Calculations on an O atom (bonded to 3 In; to 4 In without the defect; 1.84 Å from the defect) at interstitial H (charge +1; as a hydroxyl; nearest metals In at 2.6 Å, In at 2.7 Å, In at 2.8 Å, In at 2.9 Å and In at 3.0 Å) in amorphous In-Ga oxide (In:Ga = 3:1) with r2SCAN (remark: such values missed their lab check; a learned potential made the glass; includes a lasting rearrangement of the glass) yield a ¹⁷O C_Q of 4.33 MHz and an EFG tensor asymmetry of 0.37.
Calculations on the As_{Si}-As_{Si} associate in α-quartz O2Si (P3221) (charge +1, spin 1/2, about C1 symmetry, nucleus: O with 1 Si at 1.65 Å and 1 As at 1.78 Å, 1.78 Å from the atom with the most spin) with DD-PBE0 on HSE06 geometries (remark: this charge is never the stable one) yield a ¹⁷O A_iso of -68.2 MHz, a ¹⁷O dipolar hyperfine coupling T (A∥ = a_iso + 2T) of -42.1 MHz, a C_Q(¹⁷O) of -6.73 MHz and a spin density integrated over the atom's Voronoi cell of 0.228 electrons.
With scalar-relativistic r2SCAN, we obtain for the Li–Ba pair (neutral atoms, isolated) (most stable electronic state found, plus sign indicates excess positive charge on the Ba side) a dipole at 2.4 Å internuclear separation of 3.47 D, a dipole at 2.6 Å internuclear separation of 1.09 D, a dipole at 2.8 Å internuclear separation of 0.99 D and a dipole at 3 Å internuclear separation of 0.92 D.
With LAK on r2SCAN geometries, we obtain for an In atom (bonded to 5 O at 2.04 to 2.28 Å) in amorphous InGaZnO4 of low density (5.24 g/cm³) (defect-free, quenched sample 2) (remark: such values missed their lab check, which had only other elements; a learned potential made the glass) an indium-115 quadrupolar coupling C_Q of 150 MHz.
With scalar-relativistic ωB97M-V, we obtain for the V–Mn pair (neutral atoms, isolated) (lowest electronic state found, head-on collision, vs. center-of-mass energy) (remark: not checked against measurements) a classical turning point at 1 eV of 1.593 Å, a classical turning point at 3 eV of 1.414 Å, a classical turning point at 10 eV of 1.240 Å, a classical turning point at 30 eV of 1.077 Å, a classical turning point at 100 eV of 0.871 Å and a classical turning point at 300 eV of 0.687 Å.
Calculations on Mo_{Cu} in Al2Cu (I4/mcm) (element-rich limits at μ_i = μ_i(pure element) or where a vacancy formation energy reaches zero, other compounds neglected) with RPBE on r2SCAN geometries (remark: not checked against measurements) yield a defect formation energy of dissolved Mo, Cu-rich chemical potentials, bulk Mo reference of 1.11 eV and a defect formation energy of dissolved Mo, Al-rich chemical potentials, bulk Mo reference of 0.65 eV.
With PBEsol + dilute-defect thermodynamics, we obtain for Rh2Si (Pnma) (0.2 at% Si above stoichiometry) (remark: the same calculation in r2SCAN missed its lab check on diffusion in compounds; a lower path may exist) an E_a,eff(V_Si, ∥b, 300 °C), formation + migration of 6.35 eV, a total effective activation energy Q_b for diffusion parallel to the b axis by the Rh antisite/vacancy defect pair at 300 °C, sum of formation and migration terms of 10.09 eV and a Q_eff for b-axis diffusion via divacancies at 300 °C, E_f + E_m of 5.15 eV.
With r2SCAN-D4//PBE0-D3(BJ), we obtain for the gas-phase reaction ZnH(OSiMe3) → ZnH + OSiMe3 (remark: not checked against measurements) an enthalpy of bond dissociation at 298 K of 428.6 kJ/mol.
With harmonic transition-state theory on rev-vdW-DF2, we obtain for SiH3Br_ads → SiH3_ads + Br_ads on silicon-terminated Mo3Si(110) (remark: this method missed its lab check on barriers; it probably has a faster way to split) a log10 of the rate constant of the forward reaction in s⁻¹ at 200 °C of 11.2, a log10 of the rate constant of the forward reaction in s⁻¹ at 300 °C of 11.5, a log10 of the rate constant of the forward reaction in s⁻¹ at 400 °C of 11.6, a 300 °C reverse rate constant per site at unit coverages, log10(k/s⁻¹) of 10.4 and a reactive sticking coefficient at 300 °C (log10) of 0.0.
With HSE06, we obtain for pyrite CuTe2 (DFT-r2SCAN optimised crystal structure) a resistivity–mean free path product, constant-λ approximation of 19.4 ×10⁻¹⁶ Ω m².
Calculations on the reaction CF3COOH → O2CCF3* + H* on amorphous HfO2 film surface with an areal OH density of 6.7/nm² (1.19 nm² surface unit cell, gas-phase pressure of 10 Pa) with transition-state theory on HSE06-D3(BJ)//r2SCAN+rVV10 (remark: r2SCAN+rVV10 missed its lab check on sticking probabilities; no saddle was found; one patch of a glass that a learned potential made; other bonds change too; the product can fall back, so it assumes a further step that takes 1 s) yield a log10(r_net / s⁻¹) per site at 150 °C, competing reactions neglected of 4.4, a log10(r_net / s⁻¹) per site at 250 °C, competing reactions neglected of 1.8, a log10(r_net / s⁻¹) per site at 350 °C, competing reactions neglected of -0.7 and a log10(r_net / s⁻¹) per site at 450 °C, competing reactions neglected of -2.5.
With PBE0-D3(BJ)//ωB97X-D3(BJ), we obtain for dissociative electron attachment to gas-phase Sn(SH)3 producing Sn(SH)2⁻ and SH (remark: not checked against measurements) a thermochemical threshold E_th(0 K) of 0.16 eV.
With G0W0 from r2SCAN + r2SCAN+rVV10 relaxation energies, we obtain for O_{i} in cristobalite-like GeSe2 (I-42d) (remark: a lower state may be missing; the guest may have taken a host atom's site; not converged with the cell's size; not checked against measurements) a (+2/0) charge transition level above the VBM of 0.39 eV.
With r2SCAN+rVV10, we obtain for adsorbed Al cluster of size n = 4 on Si(111) whose top Si atoms each carry one H (most stable structure located, not reacted with the substrate) (remark: this method missed its lab check; rests on an intact structure that is metastable against reacting with the surface; the flat form may be barely stable, or a saddle; the flat form isn't level) a −E_form per atom of the adsorbed cluster, relative to isolated adatoms (positive = stable) of 1.09 eV, an E_(N−1) + E_1 − E_N (adsorbed clusters and isolated adatom) of 2.13 eV, a per-atom energy with the bulk metal as zero of 1.82 eV, an E_b = (E_slab + n E_atom − E_cluster/slab)/n of 1.92 eV and a ΔE of fission into supported clusters of size 2 and 2 of 2.36 eV.
With scalar-relativistic ωB97M-V, we obtain for the Rb–Tc pair (neutral atoms, isolated) (lowest state found, referenced to the free atoms) (remark: not checked against measurements) an energy relative to the separated atoms at R = 2.4 Å of 0.324 eV, an energy relative to the separated atoms at R = 2.6 Å of -0.241 eV and an energy relative to the separated atoms at R = 2.8 Å of -0.593 eV.
Calculations on an O atom (bonded to 4 In; 2.91 Å from the defect) at an O vacancy holding one H (charge -1; as H on metal; the missing O was bonded to 3 In; nearest metals In at 1.9 Å, In at 2.0 Å, In at 2.4 Å, In at 2.7 Å and Zn at 4.0 Å) in a-In-Zn-O (cation ratio In:Zn = 5:1) with r2SCAN (remark: such values missed their lab check; a learned potential made the glass; the structure isn't a minimum in HSE06; it may ionize in a larger cell; metals trap two of the electrons, and in HSE06 such forms are almost never as stable as charge +1; the sign means little, as η is near 1) yield a ¹⁷O C_Q of 1.20 MHz and an EFG tensor asymmetry of 0.95.